{"compound": "hexagonal Hf₂Ti₂AlN₃", "space_group": "P6₃/mmc", "system": "ε_biax = -2% in the (0001) plane", "method": "DFT (PBE)", "DOS near EF (about ±0.4 eV) [states/eV per atom]": 0.265, "energy relative to the unstrained structure [meV atom⁻¹]": 12.69, "mean in-plane stress σ∥ (positive = tensile) [GPa]": -8.279}